First-principles data

compound  space group  theory  result
rhombohedral Ni2PtSn4  R-3m  DFT (r2SCAN)  density of states at the Fermi level with spin-orbit coupling 0.31 per eV per atom
hexagonal V2FePt6  P-62m  DFT (r2SCAN)  density of states at the Fermi level with spin-orbit coupling 0.66 per eV per atom; cohesion energy calculated with SO coupling 5.39 eV atom⁻¹
orthorhombic AgTiSnS4  Imma  DFT (r2SCAN)  density of states at the Fermi level with spin-orbit coupling 0.26 per eV per atom
orthorhombic La4NiTe3  Cmmm  r²SCAN+rVV10  density of states at the Fermi level with spin-orbit coupling 0.67 per eV per atom